DFT results

Calculations on Ta₄WCr in P4/mmm with SevenNet-l3i5 (machine-learned potential) yield a formation enthalpy of 0.0 eV atom⁻¹.
Calculations on Au₂CuAgS₈ in P2 with TASK yield an average electron effective mass of 0.34 m_e.
Calculations on La₂Rh₂Pd (1 0 0) in P4/mbm (slab thickness = 3.7 Å) with r2SCAN meta-GGA yield a computed E_gap of 0.0 eV.
With DFT-LDA, we obtain for the (100) surface of Ir2Co4Pt in Imm2 (3.9 Å film) a computed E_gap of 0.0 eV.
Calculations on Ti₃Ga (1 0 0) in Pmmn (slab thickness = 6.9 Å) with r2SCAN meta-GGA yield a work function φ of 4.3 eV.
With HSE06 hybrid DFT, we obtain for the (100) surface of Pd7BiTe2 in I4/mmm (6.5 Å film) a work function φ of 4.6 eV.
With DFT (PBEsol), we obtain for neutral antisite Co on the Rh sublattice (next to 2 Co and 10 Rh) in Rh₇Co in Fm-3m (simulation box of 32 atoms) (remark: not the ground state; doubtful) a net spin magnetic moment per cell of 13.73 Bohr magnetons.
Calculations on PtAu₄Ag₄ (0 0 1) in I4/mmm (slab thickness = 4.1 Å) with DFT (PBEsol) (remark: doubtful) yield a work function φ of 5.1 eV.
With DFT (PBEsol), we obtain for a substitutional La impurity at the Sc site (site 2 of 5) in Mg₃Sc₁₂Zr in P4/mmm (site fraction 1/24) a D(E) averaged from about 0.4 eV below to about 0.4 eV above EF of 1.578 states/eV per atom.
With r2SCAN+SOC, we obtain for Ta₃Nb₂W₅ (1 1 0) in P2/m (slab thickness = 9.5 Å) (remark: doubtful: it includes the strain energy of another functional's geometry) a specific surface energy of 3.4 J m⁻².
Calculations on a substitutional Ca impurity at the Sc site (site 1 of 2) in YSc₃Sb₄ in Cmmm (site fraction 1/12) with r2SCAN meta-GGA yield a D(E) averaged from about 0.4 eV below to about 0.4 eV above EF of 0.160 states/eV per atom.
With DFT (PBEsol), we obtain for Fe₇Co (1 1 0) in Fmmm (slab thickness = 5.9 Å) (remark: doubtful) an average distance from each atom to its closest neighbor of 2.386 angstrom, a film thickness (nucleus to nucleus) of 4.025 angstrom and a minimum distance between any two atoms of 2.377 angstrom.
Calculations on Ba₂OHI (1 0 0) in C2/m (slab thickness = 18.2 Å) with r2SCAN+D3(BJ)-ATM yield a specific surface energy of 0.4 J m⁻².
Calculations on the (010) surface of MnFe6Al5 in Cmmm (6.0 Å film) with SCAN+rVV10 yield a computed E_gap of 0.0 eV.
Calculations on a substitutional Al impurity at the B site in SrPt₂B in P3₂12 (site fraction 1/9) with r2SCAN meta-GGA yield a D(E) averaged from about 0.4 eV below to about 0.4 eV above EF of 0.341 states/eV per atom.
With HSE06 hybrid DFT, we obtain for CuIn₃ (0 1 0) in P2₁/m (slab thickness = 7.9 Å) a work function φ of 3.9 eV.
With HSE06 hybrid DFT, we obtain for MgSnPAs (0 1 0) in Cc (slab thickness = 8.5 Å) an IP of 5.8 eV.
Calculations on the (11-20) surface of HfNi2As2 in P-3m1 (3.9 Å film) with r2SCAN meta-GGA yield a specific surface energy of 1.2 J m⁻².
Calculations on the (11-20) surface of CdZn2S3 in R3m (3.9 Å film) with HISS yield an IP of 7.2 eV.
With DFT (PBEsol), we obtain for CuVO₃ (0 1 0) in Cm (slab thickness = 11.0 Å) an electron affinity χ of 4.6 eV.
With r2SCAN+D3(BJ), we obtain for hexagonal W₂N₃ a D(E) averaged from about 0.2 eV below to about 0.2 eV above EF of 0.354 states/eV per atom.
With PET-OMat-S (machine-learned potential), we obtain for Zr₂Ta₂MoC₅ in Imm2 (remark: without LO-TO splitting) a highest Γ-point phonon frequency of 644 1/cm.
Calculations on a substitutional Hg impurity at the Ga site (site 1 of 2) in In₃Ga₂Al₃P₈ in Cm (site fraction 1/4) with r2SCAN meta-GGA (remark: doubtful: the moment doesn't fit the electron count, so bands are partly filled on this k-mesh) yield a computed widest DOS gap near the Fermi level EF of 1.347 eV and a computed highest occupied to lowest unoccupied eigenvalue gap of 0.000 eV.
With HSE06 hybrid DFT, we obtain for YbAuSb (10-10) in P6₃mc (slab thickness = 12.1 Å) (remark: doubtful: it includes the strain energy of another functional's geometry) a specific surface energy of 0.9 J m⁻².